[scalar-relativistic r²SCAN] an isolated pair of neutral Au and Hg atoms, lowest electronic state found: highest occupied orbital energy (1.6 Å apart) = -4.09 eV, highest occupied orbital energy (1.8 Å apart) = -4.62 eV, highest occupied orbital energy (2 Å apart) = -4.93 eV, highest occupied orbital energy (2.2 Å apart) = -5.14 eV, highest occupied orbital energy (2.4 Å apart) = -5.30 eV, highest occupied orbital energy (2.6 Å apart) = -5.42 eV
[scalar-relativistic r²SCAN] H + Rh system (two neutral atoms in free space), energetically lowest electronic state obtained: highest occupied orbital energy (0.6 Å apart) = -4.95 eV, highest occupied orbital energy (0.7 Å apart) = -5.01 eV, highest occupied orbital energy (0.8 Å apart) = -5.05 eV, highest occupied orbital energy (0.9 Å apart) = -5.09 eV, highest occupied orbital energy (1 Å apart) = -5.14 eV, highest occupied orbital energy (1.1 Å apart) = -5.16 eV
[scalar-relativistic r²SCAN] Sc + Kr system (two neutral atoms in free space), energetically lowest electronic state obtained: highest occupied orbital energy (0.6 Å apart) = -2.83 eV, highest occupied orbital energy (0.7 Å apart) = -2.78 eV, highest occupied orbital energy (0.8 Å apart) = -2.42 eV, highest occupied orbital energy (0.9 Å apart) = -3.09 eV, highest occupied orbital energy (1 Å apart) = -3.90 eV, highest occupied orbital energy (1.1 Å apart) = -3.27 eV
[scalar-relativistic r²SCAN] an isolated pair of neutral Sc and Xe atoms, lowest electronic state found: highest occupied orbital energy (3.25 Å apart) = -3.37 eV, highest occupied orbital energy (3.5 Å apart) = -3.46 eV, highest occupied orbital energy (3.75 Å apart) = -3.53 eV
[scalar-relativistic r²SCAN] an isolated pair of neutral P and Rb atoms, lowest electronic state found: highest occupied orbital energy (0.5 Å apart) = -3.57 eV, highest occupied orbital energy (0.6 Å apart) = -4.36 eV, highest occupied orbital energy (0.7 Å apart) = -4.30 eV, highest occupied orbital energy (0.8 Å apart) = -3.98 eV, highest occupied orbital energy (0.9 Å apart) = -3.77 eV, highest occupied orbital energy (1 Å apart) = -3.77 eV
[scalar-relativistic r²SCAN] Ti + Mo system (two neutral atoms in free space), energetically lowest electronic state obtained: highest occupied orbital energy (2 Å apart) = -4.06 eV
[scalar-relativistic r²SCAN] C + Na system (two neutral atoms in free space), energetically lowest electronic state obtained: highest occupied orbital energy (0.7 Å apart) = -3.78 eV, highest occupied orbital energy (0.8 Å apart) = -2.88 eV, highest occupied orbital energy (0.9 Å apart) = -3.09 eV, highest occupied orbital energy (1 Å apart) = -3.22 eV, highest occupied orbital energy (1.1 Å apart) = -3.25 eV, highest occupied orbital energy (1.2 Å apart) = -3.22 eV
[scalar-relativistic r²SCAN] Ti + Pd system (two neutral atoms in free space), energetically lowest electronic state obtained: highest occupied orbital energy (1.2 Å apart) = -3.20 eV, highest occupied orbital energy (1.3 Å apart) = -3.34 eV, highest occupied orbital energy (1.4 Å apart) = -3.43 eV, highest occupied orbital energy (1.5 Å apart) = -3.49 eV, highest occupied orbital energy (1.6 Å apart) = -3.55 eV, highest occupied orbital energy (1.8 Å apart) = -3.59 eV
[scalar-relativistic r²SCAN] an isolated pair of neutral Cu and Hf atoms, lowest electronic state found: highest occupied orbital energy (0.8 Å apart) = -4.64 eV, highest occupied orbital energy (0.9 Å apart) = -4.34 eV, highest occupied orbital energy (1 Å apart) = -4.10 eV, highest occupied orbital energy (1.1 Å apart) = -3.94 eV, highest occupied orbital energy (1.2 Å apart) = -3.81 eV, highest occupied orbital energy (1.3 Å apart) = -3.68 eV
[scalar-relativistic r²SCAN] an isolated pair of neutral O and Ag atoms, lowest electronic state found: highest occupied orbital energy (0.5 Å apart) = -5.38 eV, highest occupied orbital energy (0.6 Å apart) = -5.19 eV, highest occupied orbital energy (0.7 Å apart) = -5.19 eV, highest occupied orbital energy (0.8 Å apart) = -5.14 eV, highest occupied orbital energy (0.9 Å apart) = -5.14 eV, highest occupied orbital energy (1 Å apart) = -5.32 eV
[scalar-relativistic r²SCAN] an isolated pair of neutral Mg and La atoms, lowest electronic state found: highest occupied orbital energy (2 Å apart) = -2.92 eV, highest occupied orbital energy (2.2 Å apart) = -2.63 eV, highest occupied orbital energy (2.4 Å apart) = -3.01 eV, highest occupied orbital energy (2.6 Å apart) = -3.06 eV, highest occupied orbital energy (2.8 Å apart) = -3.14 eV
[scalar-relativistic r²SCAN] Ne + Cu system (two neutral atoms in free space), energetically lowest electronic state obtained: highest occupied orbital energy (1.6 Å apart) = -4.23 eV, highest occupied orbital energy (1.8 Å apart) = -4.48 eV, highest occupied orbital energy (2 Å apart) = -4.67 eV, highest occupied orbital energy (2.2 Å apart) = -4.81 eV, highest occupied orbital energy (2.4 Å apart) = -4.80 eV, highest occupied orbital energy (2.6 Å apart) = -4.83 eV
[scalar-relativistic r²SCAN] an isolated pair of neutral S and Ru atoms, lowest electronic state found: highest occupied orbital energy (1.2 Å apart) = -4.13 eV, highest occupied orbital energy (1.3 Å apart) = -4.46 eV, highest occupied orbital energy (1.4 Å apart) = -4.58 eV, highest occupied orbital energy (1.5 Å apart) = -4.64 eV, highest occupied orbital energy (1.6 Å apart) = -4.77 eV, highest occupied orbital energy (1.8 Å apart) = -5.08 eV
[scalar-relativistic r²SCAN] Ne + Mg system (two neutral atoms in free space), energetically lowest electronic state obtained: highest occupied orbital energy (2.4 Å apart) = -4.52 eV, highest occupied orbital energy (2.6 Å apart) = -4.60 eV, highest occupied orbital energy (2.8 Å apart) = -4.67 eV, highest occupied orbital energy (3 Å apart) = -4.72 eV, highest occupied orbital energy (3.25 Å apart) = -4.76 eV
[scalar-relativistic r²SCAN] Ge + Mo system (two neutral atoms in free space), energetically lowest electronic state obtained: highest occupied orbital energy (1.3 Å apart) = -3.59 eV, highest occupied orbital energy (1.4 Å apart) = -3.89 eV, highest occupied orbital energy (1.5 Å apart) = -4.13 eV, highest occupied orbital energy (1.6 Å apart) = -4.34 eV, highest occupied orbital energy (1.8 Å apart) = -4.65 eV, highest occupied orbital energy (2 Å apart) = -4.86 eV
[scalar-relativistic r²SCAN] Be + Si system (two neutral atoms in free space), energetically lowest electronic state obtained: highest occupied orbital energy (2 Å apart) = -5.23 eV